{"formula": "GaAlO3", "sg": "R3c", "xc": "PW91", "electron effective mass [mₑ]": 0.35}
{"formula": "BaSrIn2O5", "sg": "Cc", "case": "+1.5% uniaxial strain along [100], other dimensions held", "xc": "GGA-PBE", "electron effective mass [mₑ]": 0.26}
{"formula": "vacancy-ordered double perovskite cesium tellurium chloride", "sg": "Fm-3m", "xc": "DFT-LDA", "electron effective mass [mₑ]": 0.48}
{"formula": "GeSc2Se2Te2", "sg": "Imm2", "xc": "optB88-vdW", "electron effective mass [mₑ]": 0.47}
{"formula": "InAl3PAs3", "sg": "Pm", "case": "-2.4% uniaxial strain along [001], other dimensions held", "xc": "GGA-PBEsol", "electron effective mass [mₑ]": 0.27}
{"formula": "B1 rubidium fluoride", "case": "-3% biaxial strain in the (110) plane", "xc": "GLLB-SC", "electron effective mass [mₑ]": 0.53}
{"formula": "K2TaSbO6", "sg": "P4/mmm", "xc": "SCAN", "electron effective mass [mₑ]": 0.25}
{"formula": "Pb2BiTaO6", "sg": "Pmm2", "xc": "r2SCAN+rVV10", "electron effective mass [mₑ]": 0.54}
{"formula": "MnGe3SSe3", "sg": "R3m", "xc": "r²SCAN", "remark": "doubtful", "electron effective mass [mₑ]": 0.16}
{"formula": "YScAlN3", "sg": "Imm2", "case": "at 8 GPa", "xc": "BLYP", "remark": "doubtful", "electron effective mass [mₑ]": 0.33}
{"formula": "InGaAl2N4", "sg": "P-42m", "xc": "GGA-PBE", "electron effective mass [mₑ]": 0.20}
{"formula": "CdMnSe2", "sg": "Cm", "case": "+1.6% biaxial strain in the (010) plane, other dimensions held", "xc": "GGA-PBEsol", "electron effective mass [mₑ]": 0.15}
{"formula": "Mg2TiSiO6", "sg": "R3", "xc": "r²SCAN", "electron effective mass [mₑ]": 2.36}
{"formula": "SiWO5", "sg": "Pm", "xc": "GGA-PBE", "electron effective mass [mₑ]": 2.71}
{"formula": "Cu2PbO2", "sg": "C2/c", "case": "+6.75% shear strain between [100] and [010]", "xc": "GGA-PBE", "electron effective mass [mₑ]": 0.43}
{"formula": "RuGa3", "sg": "P42/mnm", "xc": "GGA-PBEsol", "electron effective mass [mₑ]": 0.62}
{"formula": "Mg2CdZnS4", "sg": "I-42m", "xc": "GGA-PBE", "electron effective mass [mₑ]": 0.21}
{"formula": "GaVC2", "sg": "Cm", "xc": "r²SCAN", "electron effective mass [mₑ]": 1.30}
{"formula": "HgMg4Te5", "sg": "I-4", "xc": "GGA-PBE", "electron effective mass [mₑ]": 0.16}
{"formula": "HfGeTi2O8", "sg": "Pmm2", "xc": "PBE+D3(BJ)", "electron effective mass [mₑ]": 0.56}
{"formula": "WSeS (tungsten sulfoselenide)", "sg": "P-3m1", "case": "+2.4% uniaxial strain along [1-100], other dimensions held", "xc": "GFN1-xTB (tight binding)", "electron effective mass [mₑ]": 0.55}
{"formula": "Zr3HfO8", "sg": "P4/mmm", "xc": "DFT-LDA", "electron effective mass [mₑ]": 0.77}
{"formula": "CdTeMoO6", "sg": "P-421m", "case": "-1.5% biaxial strain in the (001) plane", "xc": "GLLB-SC", "electron effective mass [mₑ]": 1.69}
{"formula": "ZrTiO4 (zirconium titanate)", "sg": "P21/m", "case": "at 6 GPa", "xc": "r²SCAN", "remark": "doubtful: the cell's symmetry or starting geometry may have kept it from a lower structure", "electron effective mass [mₑ]": 1.14}